- dried amorphous SiO2 with strained, exposed Si sites, 1.4 free OH/nm² and adsorbed SiH4, coverage 0.69 per nm², reacted: split into SiH3 (on O) and H (on Si), 1 Si-H bond opened: r2SCAN+rVV10 (remark: this method missed its lab check; one small patch, and a learned potential made the glass; the surface is metastable, as it has a lower form; other products may be lower) reactive adsorption energy from the gas (negative if exothermic) -1.49 eV
- the gas-phase dissociation CH2Ph⁻ → C7H6⁻ (SMILES [CH]c1ccccc1) + H, parent molecule: benzyl radical: ωB97M-V//ωB97X-D3(BJ) (remark: not checked against measurements) dissociation energy at 0 K 4.39 eV
- β-Si3N4, C dopant on a Si site paired with a H interstitial, charge -1, atom: C with 1 H at 1.09 Å and 3 N at 1.48 to 1.54 Å, part of the defect: HSE06 ΔSCF on r2SCAN geometries (remark: such values missed their lab check) core-level C 1s binding-energy shift (relative to C on Si's site at charge 0) -2.07 eV
- Co (space group P6_3/mmc), spin-polarized, FM order: RPBE lattice constant a 2.516 Å, lattice constant c 4.067 Å
- Ru(0001) (clean surface), ordered monolayer of the phosphonic acid C4H11O3P (R-PO(OH)2 → RPO3H* + ½ H2, R = butyl), 3.17 × 10¹⁴ molecules/cm², 1 per cell: r2SCAN+rVV10 on rev-vdW-DF2 geometries (remark: this kind of calculation missed its lab check; such changes were mostly too negative) change in work function on coating -2.13 eV
- reaction CFBrI2(g) + e⁻ → CFI2(g) + Br⁻(g): PBE0-D3(BJ)//ωB97X-D3(BJ) (remark: not checked against measurements) thermochemical threshold energy at 0 K -0.89 eV
- amorphous indium gallium zinc oxide with an atomic ratio of In:Ga:Zn = 4:2:3, O vacancy (charge +1; the missing O was bonded to 1 In, 1 Ga and 1 Zn; nearest metals Ga at 1.9 Å, Zn at 2.4 Å, In at 2.5 Å, Zn at 2.9 Å and In at 3.5 Å): r2SCAN (remark: not checked against measurements; a learned potential made the glass; it may ionize in a larger cell; this form is never the stable one in HSE06) standard deviation of the whole ESR pattern from In, Ga and H hyperfine splittings 103.8 mT, standard deviation of the whole ESR pattern from In, Ga and H hyperfine splittings (without the nucleus that adds most) 33.0 mT, participation ratio of the spin (as a share of a cell of about 170 atoms) 0.034
- H at an interstitial site in amorphous In-Ga-Zn oxide (In:Ga:Zn = 1:1:2 at. ratio), charge: +1, species: hydroxyl, metal neighbors of O: In 2.17 Å, Zn 2.26 Å, In 2.27 Å, H to next O: 2.19 Å: r2SCAN (remark: a learned potential made the glass; this method's wavenumbers just missed their lab check) harmonic O-H stretch wavenumber 3635 cm-1, O-H bond length 0.971 Å, Bader charge of H 0.56 e